compound	symmetry	case	method	result
ZrGeO$_4$	I-4m2, tetragonal	at 8 GPa	r²SCAN	electron effective mass m* 0.60 m_0
ZrMoSi$_2$	Pmm2, orthorhombic	-	PBE	average DOS within approximately ±0.2 eV of the Fermi level 0.491 states/eV per atom; average v$_F$ 5.090 10⁵ m/s